DFT results

| Crystal | Symmetry | System | Functional | Remark | Result |
|---|---|---|---|---|---|
| α-aluminium oxide | - | H–H complex ($\mathrm{H_{i}}$–$\mathrm{H_{i}}$), charge 0, Ci symmetry, local vibrational mode: the 2nd highest of 5, mainly a rattling of the whole H2 molecule | HSE06 at r²SCAN's lattice | - | harmonic wavenumber 1267 cm-1 |
| α-cristobalite SiO$_{2}$(101) with a single-silanol density of 4.9 nm⁻² | - | band of the Hf-O stretch of O bonded to Hf and Si (mixed with the O-Si stretch of SiH3 bonded to O; one mode per cell) at the reacting site after the step Hf-O-H* + SiH3(NiPr2) → Hf-O-SiH3* + HNiPr2 (earlier: HfCl4 binds at O-H and loses Cl as HCl, then H2O replaces the grafted group's Cl with OH, releasing HCl (three times)), simulation cell of 1.6 nm² | PBEsol | such values missed their lab check in r2SCAN+rVV10; the product may have lower forms; less sure, as it couples to atoms that were held | harmonic wavenumber 382 cm-1 |
| monoclinic hafnium dioxide | P2$_{1}$/c | N–Nb complex ($\mathrm{N_{i}}$–$\mathrm{Nb_{Hf}}$), charge +4, C1 symmetry, local vibrational mode: the highest of 2 | PBEsol at r²SCAN's lattice | its lab check passed, but had no case like this | harmonic wavenumber 988 cm-1 |
| beta-Si3N4 | P63/m | C on N's site next to a vacancy of N, charge 0, Cs symmetry, local vibrational mode: the only one, mainly a stretch of Si-C | HSE06 at r²SCAN's lattice | - | harmonic wavenumber 1221 cm-1 |
| otherwise H-passivated Si(001)-(2×1) surface | - | band of the Si-H stretch of SiH bonded to Ge and two Si (one mode per cell) at the reacting site after the step Si2H6(g) → Si2H5* + H* (at the two atoms of one dimer (bare Si and bare Ge)), simulation cell of 2.4 nm² | PBEsol | the product may have lower forms | harmonic wavenumber 2093 cm-1 |
| 4H-SiC | P63mc | vanadium (V, which isn't a vacancy) on Si's site next to interstitial H, 4H polytype, charge 0, Cs symmetry, local vibrational mode: the highest of 3, mainly a stretch of C-H | RPBE at r²SCAN's lattice | rough, as the stretch pulls hard on its neighbours | harmonic wavenumber 2661 cm-1 |
| gaseous GaCl2I | - | name: dichloroiodogallium | ωB97X-D3(BJ) | - | harmonic wavenumber (mode 1 of 6 in ascending order) 90 cm-1; harmonic wavenumber (mode 2 of 6 in ascending order) 118 cm-1; harmonic wavenumber (mode 3 of 6 in ascending order) 127 cm-1; harmonic wavenumber (mode 4 of 6 in ascending order) 262 cm-1; harmonic wavenumber (mode 5 of 6 in ascending order) 435 cm-1; harmonic wavenumber (mode 6 of 6 in ascending order) 472 cm-1 |